DFT results

* GaPb2NaBr6 (R3): r2SCAN+rVV10 minimum Na–Br interatomic distance 2.91 Å, minimum Pb–Br interatomic distance 3.00 Å, minimum Ga–Br interatomic distance 3.03 Å
* BiNiMgLa2 (P4/mmm): r2SCAN+rVV10 minimum Mg–Ni interatomic distance 2.47 Å, minimum La–Ni interatomic distance 2.65 Å, minimum La–Bi interatomic distance 3.62 Å
* CuCo2Y6 (Immm): r²SCAN nearest-neighbour Co–Co distance 2.17 Å, minimum Y–Co interatomic distance 2.75 Å, minimum Y–Cu interatomic distance 2.99 Å
* Sn4PtPdLa2 (Pm): r²SCAN minimum Pd–Sn interatomic distance 2.62 Å, minimum Pt–Sn interatomic distance 2.62 Å, minimum La–Sn interatomic distance 3.34 Å